Computed values

compound & symmetry & functional & G0W0 band narrowing at the Fermi level (r2SCAN starting point) [%] & occupied band width W_occ (G0W0 starting from r²SCAN) [eV] & quasiparticle residue Z_F at the Fermi surface in G₀W₀ starting from r2SCAN \\
\hline
Sr₂Ta₅O₉ & P4/mmm & G0W0 from r²SCAN & 0.00 & 10.47 & 0.669 \\
ordered Hf₀.₅Zr₀.₅C & P4/mmm & G0W0 from r²SCAN & -2 & 6.16 & 0.733 \\
Ba2Ta3O9 & P-3m1 & G0W0 from r²SCAN & 0.00 & 0.52 & 0.632 \\
SrGaGe & P63/mmc & G0W0 from r²SCAN & -2 & 7.07 & 0.737 \\